Calculated properties

Crystal & Space group & System & Functional & Remark & Result \\
\hline
MgSnGe2O6 & R3 & sheet, 3 layers & HISS & - & computed minimum direct energy gap 4.497 eV \\
SrHOI & C2/m & - & HSE06 hybrid DFT & - & a-axis length 12.24 Å; cell length b 4.401 Å; lattice constant c 7.644 Å; β angle of the conventional unit cell 109.0 ° \\
Ta₆NbCo₆ & R3̄m & (101̄1) surface plane, 8.4 Å film & DFT (PBEsol) & - & E_vac − EF 4.37 eV \\
Hf2NiSi2 & C2/m & (010) surface, 5.8 Å film & r2SCAN+rVV10 & - & E_surf 2.78 J/m2 \\
Ge₄BiSb₃S₄Te₆ & Cm & - & HSE06 hybrid DFT & - & computed energy gap 0.72 eV \\
Ba₄Ru₃O₁₀ & Cmce & O-site N (N_O) (site 1 of 4), 1 in 20 & r2SCAN meta-GGA & - & energy of substitution 2.52 eV \\
CaNi₄Ga₈ & C2/m & Ni-site Al (Al_Ni), 1 in 8 & HSE06 hybrid DFT & - & energy of substitution 0.97 eV \\
MoIr2 & I41/amd & (001) surface, 11.5 Å film & r2SCAN+SOC & doubtful: it includes the strain energy of another functional's geometry & E_surf 3.45 J/m2 \\
HfMoO5 & Pm & - & DFT-LDA & - & heat of formation -2.88 eV per atom \\
Ga₂AlB₃As₆ & Cm & neutral native B interstitial (Bᵢ), 48-atom cell & r2SCAN meta-GGA & - & computed E_gap (HOMO-LUMO) 0.032 eV \\
ordered Ta₀.₂₅Nb₀.₇₅Fe₂ & R3m & Fe-site Co (Co_Fe) (site 2 of 4), 1 in 32 & DFT (PBEsol) & - & density of states within about 0.4 eV of the Fermi energy 1.327 states/eV per atom; DOS spin polarization near EF -4.98 %; net μ_spin per cell 26.54 μ_B; maximum local spin moment 1.088 μ_B \\
HfNbTi₂C₄ & Cm & (010) surface plane, 4.7 Å film & HSE06 hybrid DFT & - & density of states within about 0.2 eV of the Fermi energy 0.308 states/eV per atom \\
V₂Sn₂S₅Se₃ & Cm & - & r2SCAN+D3(BJ) & - & magnetic moment per atom 0.17 μB/atom \\
Au₁₃Ag₃ & Amm2 & - & HSE06 hybrid DFT & doubtful & density of states within about 0.4 eV of the Fermi energy 0.224 states/eV per atom \\
Mo₃Ag & Cmmm & - & PET-OMat-S (machine-learned potential) & - & average volume per atom 16.2 Å³ per atom \\
Ba₂CdPoO₆ & Fm3̄m & O-site N (N_O), 1 in 24 & PBEsol+D3(BJ) & - & computed E_gap (HOMO-LUMO) 0.000 eV \\